Computed values

1. Pnnm OsP2(101) on Pnma SrZrO3(010): r2SCAN+rVV10 with HSE06 band edges valence offset (film less substrate) 2.82 eV, conduction offset (film less substrate) -1.11 eV